Calculated properties

Q: What does DFT-r2SCAN give for Y₃Zn₉Al₂ in Immm, No. 71?
A: The energy width ΔE of the hyperbolic window is 0.00 eV and the average interband contribution to Im(ε) in the 800–2500 nm range is 46.